| crystal | system | theory | remark | result |
|---|---|---|---|---|
| NH₂/NH-terminated β-Si₃N₄(0001) (6.0 NH₂ nm⁻², 6.0 NH nm⁻²) | band of the antisymmetric N-H stretch of weakly hydrogen-bonded NH2 bonded to Si (2 modes per cell) at the reacting site after the step N-H* + Si(nPr)Cl3 → N-Si(nPr)Cl2* + HCl, lateral cell size 1.5 nm² | rev-vdW-DF2 | the product may have lower forms | mean internuclear distance r of the bonds taking part in the stretch 1.020 angstrom |
| am-SiO₂ with a surface OH concentration of 4.1 per nm² | C atom (in C4H11OSi; bonded to 3 H and Si; one of 2 alike) of the adsorbed product of the step O-H* + SiMe3(OEt) → O-SiMe2(OEt)* + CH4, coverage = 0.69/nm2 | PBEsol ΔSCF on r2SCAN+rVV10 geometries | not checked against measurements; one small patch, and a learned potential made the glass; the surface is metastable, as it has a lower form; the product may have lower forms | core-level C 1s binding-energy shift (relative to C bonded to 3 H and Si in gaseous SiMe3(OEt)) 0.03 eV |
| low-density a-InGaZnO₄ model with ρ = 4.75 g·cm⁻³ | O atom (bonded to 2 Ga and 1 Zn; 3.54 Å from the defect) at interstitial H (charge -1; as a hydroxyl; nearest metals Zn at 2.5 Å, In at 2.8 Å, Ga at 2.9 Å, In at 2.9 Å and Ga at 3.5 Å) | r2SCAN | such values missed their lab check; a learned potential made the glass; it may ionize in a larger cell; metals trap two of the electrons, and in HSE06 such forms are almost never as stable as charge +1; includes a lasting rearrangement of the glass | C_Q (e²qQ/h) of ¹⁷O 5.91 MHz; EFG asymmetry parameter η 0.39 |
| thermal ALD of TiAl on Al-terminated γ-TiAl(110) from TiF4, then Al(CH3CH(CH2)CH3)3 | doses: 10 Pa for 2 s then 100 Pa for 10 s, with 5 s purges | a mean-field microkinetic model on r2SCAN+rVV10//rev-vdW-DF2 (worse than guessing on published processes) | this model missed its lab check; saturation is unsure, as dense layers rebuild the surface; the slab's lower magnetic state isn't used; growth, with solid TiC favoured; the co-reactant alone keeps depositing its own metal | net per-cycle Al growth at 200 °C 0.58 atoms/nm²; net per-cycle Ti growth at 200 °C 0.57 atoms/nm² |